DFT results

Formula & System & Functional & Remark & Energetically favored charge state with the Fermi level at the top of the valence band of amorphous InGaZnO4 [e] & Stable charge q with the Fermi energy at the amorphous InGaZnO4 conduction-band edge [e] \\
\hline
near-interface O vacancy with added NH, for a-Al2O3 on a-InGaZnO4 & in the amorphous InGaZnO4, 6.4 Å away from interface 1 & r²SCAN & one site in one model; shallow levels aren't counted; the passivant doesn't stay bonded at the defect; includes a wider rearrangement of the stack & 4 & 0.00 \\
O vacancy with added 2 H near the interface of amorphous SiO2 on amorphous InGaZnO4 (model 2) & in the amorphous InGaZnO4, 1.3 Å away from interface 2 & TASK & one site in one model; shallow levels aren't counted; the passivant doesn't stay bonded at the defect & 4 & 0.00 \\